Calculated properties

| Formula | Space group | Theory | Result |
|---|---|---|---|
| orthorhombic Bi2FeSc8 | Immm | r2SCAN meta-GGA | N(E_F) including spin-orbit coupling 0.74 per eV per atom |
| cubic BiK3 | Fm-3m | HSE06 hybrid DFT | calculated band gap E_g 0.78 eV |
| Rb2GaB5O10·4H2O | C2221 | r2SCAN meta-GGA | distance to the convex hull 13 meV per atom; E_coh 5.05 eV atom⁻¹; crystallographic density D_x 2.53 g/cm^3 |
| monoclinic K6Si2O7 | P21/c | r2SCAN meta-GGA | silicon electric field gradient (V_zz) 3.98 ×10²¹ V/m²; η_Q(Si) 0.04 |
| orthorhombic HgAg2F4 | Imma | HSE06 hybrid DFT | calculated lowest direct bandgap 1.83 eV; calculated energy gap including spin-orbit interaction 1.76 eV; calculated minimum direct band gap with spin-orbit coupling 1.78 eV |
| SrRuGa4 | Pmma | r2SCAN meta-GGA | atomic volume 19.6 Å3/atom |
| orthorhombic Ga2Ir3Ni3 | Pmmm | r2SCAN meta-GGA | net magnetization 0.00 μB/atom |
| Mn(CO3)(SO4) | P21/m | r2SCAN+U+rVV10 | pressure derivative of the band gap 55.0 meV/GPa; calculated hydrostatic deformation potential of the gap (dE_g/dlnV) -2.01 eV; calculated change in the smallest direct energy gap per unit volumetric strain -2.25 eV; volume scaling exponent of the magnetic moment 0.38; incompressibility K 36.5 GPa |
| monoclinic V2Te3 | P21/m | r2SCAN meta-GGA | volume scaling exponent of the magnetic moment 0.50; incompressibility K 48.7 GPa |
| IrCuIn2 | Amm2 | r2SCAN meta-GGA | real permittivity ε′ at 633 nm -1.6; imaginary part of the dielectric constant at a wavelength of 633 nm 17 |
| tetragonal AuFr2I5 | I4mm | r2SCAN+rVV10 | number of electrons in occupied 5d states per Au atom 9.4; centroid of the occupied Au 5d PDOS (E_VBM = 0) -4.03 eV; number of electrons in occupied 5p states per I atom 5.4; centroid of the occupied I 5p PDOS (E_VBM = 0) -1.66 eV |
| monoclinic In2ZnLa2 | C2/m | r2SCAN meta-GGA | shortest Zn–In distance 2.75 angstrom; shortest La–In distance 3.33 angstrom |